Calculated properties

When the reaction O-H* + SiMe3(NC4H8) → O-SiMe2(NC4H8)* + CH4 (first ligand exchange) on silanol-terminated SiO$_2$(101) in the α-cristobalite structure, α$_{OH}$ = 4.9 OH/nm² (single silanols only) (surface cell area 1.63 nm²) is calculated with HSE06-D3(BJ)//r2SCAN+rVV10 (remark: r2SCAN+rVV10 missed its lab check on barriers), the transition-state energy relative to the adsorbed state is 1.98 eV, the ΔE‡ measured from the infinitely separated reactants is 0.91 eV and the E$_a$,rev (from adsorbed products) is 2.97 eV.
We ran RPBE//r2SCAN+rVV10 on the reaction Si2H5* + H* → SiH2* + SiH4(g) (elimination from an adsorbed fragment; the group's SiH3 leaves with the other site's H) at two neighbouring rebonded atoms at a step's foot (Si-Si2H5 and Si-H) on Si(001)-(2×1):H surface with SB steps of the rebonded type, bare only at the reaction site (surface cell area 4.73 nm²) (remark: not checked against measurements) and found that its E$_a$ is 2.61 eV and its E$_a$,rev (from adsorbed products) is 1.64 eV.